Computed values

compound; system; theory; remark; quadrupole coupling C_Q of ¹¹⁵In [MHz]
a-InZnO (In:Zn = 1:2); In atom (bonded to 6 O at 2.06 to 2.46 Å), undefected host, quenched structure no. 7; r2SCAN with semicore states; "such values missed their lab check, which had only other elements; a learned potential made the glass"; -278